HSE predicts that the Kᵢ defect in cubic ordered ZnSe₀.₂₅S₀.₇₅ in P4̄3m (ordered alloy) (remark: this charge state isn't settled) has a distance from the K atom to its nearest neighbour, S (charge -1) of 2.78 Å.